Simulation summary

Compound; Symmetry; Case; Method; Result; measured
Os7U4Si6; Im-3m; -; PBE; "density 14.73 g/cm³; energy above competing phases -66 meV/atom; cohesive energy 7.10 eV/atom; states at Fermi level 1.05 per eV per atom"; -
UFe2O6; P-31m; -; r2SCAN+U; density 7.12 g/cm³; -
Na3Ni4O8; P2/m; -; r2SCAN+U; "density 4.66 g/cm³; energy above competing phases 11 meV/atom; states at Fermi level 0.09 per eV per atom"; -
ScNaS2; R-3m; -; PBE; "density 2.69 g/cm³; cohesive energy 4.59 eV/atom"; -
CrScBr6; P-31c; -; r2SCAN+rVV10; "density 4.21 g/cm³; energy above competing phases 12 meV/atom; cohesive energy 3.61 eV/atom"; -
LiLa2SbO6; P21/c; -; r2SCAN; "density 6.48 g/cm³; energy above competing phases -11 meV/atom; cohesive energy 5.77 eV/atom"; -
MgNa2Cl4; Pbam; -; r2SCAN; "density 2.27 g/cm³; energy above competing phases 8 meV/atom; cohesive energy 3.42 eV/atom"; -
Te2Se; C2; -; r2SCAN+rVV10; "density 5.90 g/cm³; cohesive energy 2.59 eV/atom"; -
Li2Ca4Si2O; I4/mmm; -; r2SCAN; "density 2.35 g/cm³; energy above competing phases 6 meV/atom; cohesive energy 3.71 eV/atom"; -
KBiCrOsO6; R3; -; r2SCAN+U; "density 8.08 g/cm³; energy above competing phases 72 meV/atom"; -
V3ScO6; P1; -; r2SCAN+U; density 4.64 g/cm³; -
Bi2Rb3Br9; R3; -; r2SCAN+rVV10; "density 4.21 g/cm³; energy above competing phases 54 meV/atom; cohesive energy 2.81 eV/atom"; Bi2Rb3Br9 (phase not stated): density = 4.51 g/cm³ (single crystal)
CaLiH3; R-3c; -; r2SCAN; "density 1.71 g/cm³; energy above competing phases 24 meV/atom; cohesive energy 2.70 eV/atom"; -
Fe5Ti2O10; P1; -; r2SCAN+U; "density 4.93 g/cm³; energy above competing phases 46 meV/atom"; -
CaBeF4; P6422; -; PBE; "density 2.34 g/cm³; energy above competing phases -2 meV/atom; cohesive energy 5.30 eV/atom"; -
KAs4O6I; P6/mmm; -; r2SCAN+rVV10; "density 4.29 g/cm³; energy above competing phases -38 meV/atom; cohesive energy 4.05 eV/atom"; -
Mn2NiF6; C2/c; -; r2SCAN+U; density 4.48 g/cm³; -
PtCs2O2; Immm; spin-paired calculation; r2SCAN; "density 7.97 g/cm³; cohesive energy 3.63 eV/atom"; -
VCrFe2O6; R-3; -; r2SCAN; "density 5.21 g/cm³; energy above competing phases 8 meV/atom; cohesive energy 5.57 eV/atom"; -
Sn8Si17O32S18; R-3m; -; r2SCAN+rVV10; "density 3.14 g/cm³; energy above competing phases 50 meV/atom; cohesive energy 5.52 eV/atom"; -
CrKCs2F6; Fm-3m; -; PBE; "density 4.08 g/cm³; energy above competing phases -30 meV/atom; cohesive energy 4.17 eV/atom"; -
LiI; Fddd; -; PBE; "density 2.80 g/cm³; energy above competing phases 34 meV/atom; cohesive energy 2.67 eV/atom"; LiI (Fm-3m): density = 4.08 g/cm³ (298 K, Eu-activated), cohesive energy = 2.8 eV per atom (from formation heats)
MnThSi; P4/nmm; -; r2SCAN; "density 8.40 g/cm³; energy above competing phases -6 meV/atom; cohesive energy 5.17 eV/atom; states at Fermi level 0.43 per eV per atom"; -
AgTlRb2S2; C2; -; r2SCAN; "density 4.44 g/cm³; energy above competing phases 58 meV/atom; cohesive energy 2.85 eV/atom"; -
cubic Laves phase Al2Gd; -; -; r2SCAN; "density 5.72 g/cm³; energy above competing phases -102 meV/atom; cohesive energy 4.30 eV/atom; states at Fermi level 0.34 per eV per atom"; density = 5.689 g/cm³ (X-ray density)
Ir2S3; Pbcn; -; r2SCAN; "density 10.10 g/cm³; cohesive energy 5.13 eV/atom"; density = 10.2 g/cm³ (orthorhombic, 298 K), cohesive energy = 5.06 eV per atom
Gd2RbAsS2; P-3m1; -; PBE; "density 5.41 g/cm³; energy above competing phases 4 meV/atom; cohesive energy 4.63 eV/atom"; -
CoK2S2; Ibam; -; r2SCAN+rVV10; "density 2.67 g/cm³; energy above competing phases -35 meV/atom; cohesive energy 3.65 eV/atom"; -
AuAgYb2Sb2; P3m1; spin-paired calculation; r2SCAN; "density 10.23 g/cm³; cohesive energy 3.41 eV/atom; states at Fermi level 0.15 per eV per atom"; -
Ba3NS; C2/m; -; HSE06; "density 4.34 g/cm³; energy above competing phases 97 meV/atom"; -
AlVOs2; Pm-3m; -; r2SCAN; "density 14.09 g/cm³; energy above competing phases 18 meV/atom; cohesive energy 6.68 eV/atom; states at Fermi level 0.21 per eV per atom"; -
CsGaF4; I41/a; -; r2SCAN; "density 3.81 g/cm³; cohesive energy 4.12 eV/atom"; -